Tetrakis(dimethylamido)hafnium adsorbed on a full inhibitor layer of 1,3-dimethylimidazol-2-ylidene (bound by IMe → C5H7N2* + ½ H2; 3.8 per nm²), less one molecule per cell, on clean Ru(0001) (1.57 nm² supercell) was studied in r2SCAN+rVV10, where its shortest H(molecule)–H(inhibitor) distance equals 2.08 Å, its Δz of the precursor's Hf from the undisturbed layer's top heavy atom, positive above it equals 2.0 Å and its adsorbate net charge from Bader analysis equals -0.04 e.